DFT results

| Compound | Symmetry | Theory | Volume [Å³ per atom] |
|---|---|---|---|
| monoclinic Lu₄Cu₆S₉ | C2/m | PBE | 19.0 |